PBEsol ΔSCF on r²SCAN+rVV10 geometries predicts that a surface W atom (bonded to 14 W; 2.2 Å below the surface's top heavy atom; one of 16 alike) of clean W(110) (remark: its lab check passed, but had no case like this) has a W 4f7/2 core-level binding energy relative to E$_F$ (calibrated against one experimental peak) of 31.41 eV and a ΔE$_B$(W 4f7/2) relative to the substrate line of 0.02 eV.